Computed values

formula, space group, theory, result
C20H14Br4N6O6, P-1, r2SCAN+rVV10, avg. Bader vol. (C) 8.9 Å^3; avg. Bader vol. (H) 4.5 Å^3; avg. Bader vol. (O) 18.4 Å^3; avg. Bader vol. (N) 13.8 Å^3; avg. Bader vol. (Br) 31.4 Å^3
TmNi2Si2, I4/mmm, r2SCAN meta-GGA, avg. Bader vol. (Tm) 14.3 Å^3; avg. Bader vol. (Ni) 13.7 Å^3; avg. Bader vol. (Si) 15.2 Å^3
NaGeTaO5, C2/c, r2SCAN meta-GGA, avg. Bader vol. (Na) 8.8 Å^3; avg. Bader vol. (Ge) 7.8 Å^3; avg. Bader vol. (Ta) 8.9 Å^3; avg. Bader vol. (O) 15.4 Å^3
CeYO2S, P3m1, r2SCAN meta-GGA, avg. Bader vol. (Ce) 18.3 Å^3; avg. Bader vol. (Y) 13.4 Å^3; avg. Bader vol. (O) 14.6 Å^3; avg. Bader vol. (S) 27.7 Å^3
Hf2RhIrAs2, Pm, r2SCAN meta-GGA, avg. Bader vol. (Hf) 13.9 Å^3; avg. Bader vol. (Rh) 19.9 Å^3; avg. Bader vol. (Ir) 22.5 Å^3; avg. Bader vol. (As) 20.8 Å^3
Rb2KZnBr5, I4/mcm, r2SCAN+rVV10, avg. Bader vol. (Rb) 27.0 Å^3; avg. Bader vol. (K) 24.8 Å^3; avg. Bader vol. (Zn) 13.4 Å^3; avg. Bader vol. (Br) 41.3 Å^3
cubic Sr2CaWO6, -, r2SCAN meta-GGA, avg. Bader vol. (Sr) 17.8 Å^3; avg. Bader vol. (Ca) 10.3 Å^3; avg. Bader vol. (W) 8.3 Å^3; avg. Bader vol. (O) 14.5 Å^3
FeIr3Zn2, Cmmm, r2SCAN meta-GGA, avg. Bader vol. (Fe) 9.1 Å^3; avg. Bader vol. (Ir) 17.6 Å^3; avg. Bader vol. (Zn) 9.5 Å^3
CaMgAl3, I-4m2, r2SCAN meta-GGA, avg. Bader vol. (Ca) 15.6 Å^3; avg. Bader vol. (Mg) 7.3 Å^3; avg. Bader vol. (Al) 29.5 Å^3
TlPdPu2S4, Cmcm, r2SCAN meta-GGA, avg. Bader vol. (Tl) 29.0 Å^3; avg. Bader vol. (Pd) 18.9 Å^3; avg. Bader vol. (Pu) 20.0 Å^3; avg. Bader vol. (S) 26.2 Å^3
Sr4Nb3MoO12, Im-3m, r2SCAN+U, avg. Bader vol. (Sr) 16.6 Å^3; avg. Bader vol. (Nb) 9.4 Å^3; avg. Bader vol. (Mo) 11.3 Å^3; avg. Bader vol. (O) 13.2 Å^3
Ti4WGa3, I4/mmm, r2SCAN meta-GGA, avg. Bader vol. (Ti) 11.1 Å^3; avg. Bader vol. (W) 23.0 Å^3; avg. Bader vol. (Ga) 19.1 Å^3